First-principles data

formula & space group & case & method & cell volume per atom [Å3/atom] \\
\hline
LaMnGe & No. 129 & under uniaxial strain of -2% in the [001] direction & BEEF-vdW & 21.5 \\